NaInO2 (R-3m), +1.2% biaxial strain in the (0001) plane; DFT-LDA; strain energy Es 3.054 meV/atom; direction-averaged in-plane stress σip (positive for tension) 3.332 GPa